ordered Hf$_{0.5}$Zr$_{0.5}$O$_{2}$ (#7), Al on the Zr site complexed with Sc on the Hf site, polar orthorhombic phase, Hf and Zr in alternate (001) planes, charge -1, spin 1/2, about C1 symmetry, nucleus: O with 1 Al at 1.94 Å, 1 Sc at 2.41 Å and 1 Zr at 2.41 Å, with the most spin by HSE06 (remark: this charge is never the stable one) => p-projected spin magnetization within the atom's PAW sphere 0.690 electrons